Simulation summary

TiWZrC2 in R3m, no. 160 was studied in r2SCAN, where its volume per atom equals 13 Å³/atom.
Within Tersoff (force field), GeSi3 in P3m1 (+0.8% uniaxial strain along [0001]) is found to have a volume per atom of 21 Å³/atom.